crystal, symmetry, system, functional, remark, result
MgP₂, P4₃2₁2, at 300 K, r2SCAN meta-GGA, -, lattice thermal conductivity (a) 12 W/(m K); lattice thermal conductivity (b) 12 W/(m K); lattice thermal conductivity (c) 8.3 W/(m K)
Cu₂LuO₄, C2/c, at 300 K, r2SCAN meta-GGA, -, lattice thermal conductivity 14 W/(m K); isotopically pure lattice thermal conductivity 14 W/(m K); lattice thermal conductivity in 100 nm grains 7.1 W/(m K); lattice thermal diffusivity 4.6 mm²/s; isochoric heat capacity 3.06 MJ/(m³ K); heat capacity weighted anharmonic linewidth percent of frequency 0.97
X2-Y2SiO5, C2/c, at 600 K, r2SCAN meta-GGA, -, lattice thermal conductivity (a) 2.2 W/(m K); lattice thermal conductivity (b) 2.2 W/(m K); lattice thermal conductivity (c) 2.1 W/(m K)
CaFe₂NP, Cmcm, at 300 K, r2SCAN meta-GGA, "metallic, and in good metals electrons carry most of the heat; the lattice part leaves out scattering by electrons, so may be too high", lattice thermal conductivity 16 W/(m K); isotopically pure lattice thermal conductivity 16 W/(m K); lattice thermal conductivity in 100 nm grains 9.4 W/(m K); lattice thermal diffusivity 6.1 mm²/s; isochoric heat capacity 2.61 MJ/(m³ K); heat capacity weighted anharmonic linewidth percent of frequency 0.76
Ca₃O₆Pt, R3̄, at 300 K, r2SCAN meta-GGA, "metallic, and in good metals electrons carry most of the heat; the lattice part leaves out scattering by electrons, so may be too high", lattice thermal conductivity (a) 6.8 W/(m K); lattice thermal conductivity (b) 6.8 W/(m K); lattice thermal conductivity (c) 6.1 W/(m K)
MnO₆V₂, C2/c, at 600 K, r²SCAN+U, -, lattice thermal conductivity 1.6 W/(m K); isotopically pure lattice thermal conductivity 1.6 W/(m K); lattice thermal conductivity in 100 nm grains 1.5 W/(m K); lattice thermal diffusivity 0.59 mm²/s; isochoric heat capacity 2.67 MJ/(m³ K); heat capacity weighted anharmonic linewidth percent of frequency 7.9
NiO₇P₂Sr, P2₁/c, at 300 K, r²SCAN+U, -, lattice thermal conductivity 2.5 W/(m K); isotopically pure lattice thermal conductivity 2.5 W/(m K); lattice thermal conductivity in 100 nm grains 1.9 W/(m K); lattice thermal diffusivity 1.1 mm²/s; isochoric heat capacity 2.19 MJ/(m³ K); heat capacity weighted anharmonic linewidth percent of frequency 1.9
K2Ca3Si3O10, C2/c, at 300 K, r2SCAN meta-GGA, -, lattice thermal conductivity 1.5 W/(m K); isotopically pure lattice thermal conductivity 1.5 W/(m K); lattice thermal conductivity in 100 nm grains 1.4 W/(m K); lattice thermal diffusivity 0.65 mm²/s; isochoric heat capacity 2.28 MJ/(m³ K); heat capacity weighted anharmonic linewidth percent of frequency 4.0
CrMn₃S₆, R3̄, at 300 K, r2SCAN meta-GGA, "metallic, and in good metals electrons carry most of the heat; the lattice part leaves out scattering by electrons, so may be too high", lattice thermal conductivity (a) 2.5 W/(m K); lattice thermal conductivity (b) 2.5 W/(m K); lattice thermal conductivity (c) 2.3 W/(m K)
B₃Ba₂O₉ScZn, P1̄, at 600 K, r2SCAN meta-GGA, -, lattice thermal conductivity 1.4 W/(m K); isotopically pure lattice thermal conductivity 1.5 W/(m K); lattice thermal conductivity in 100 nm grains 1.2 W/(m K); lattice thermal diffusivity 0.52 mm²/s; isochoric heat capacity 2.75 MJ/(m³ K); heat capacity weighted anharmonic linewidth percent of frequency 5.3
CsGdSe₃Zn, Cmcm, at 600 K, r²SCAN+rVV10, -, lattice thermal conductivity (a) 1.1 W/(m K); lattice thermal conductivity (b) 0.36 W/(m K); lattice thermal conductivity (c) 0.68 W/(m K)
hexagonal Cs₂F₆FeNa, R3̄m, at 300 K, r²SCAN+U, -, lattice thermal conductivity (a) 1.1 W/(m K); lattice thermal conductivity (b) 1.1 W/(m K); lattice thermal conductivity (c) 1.0 W/(m K)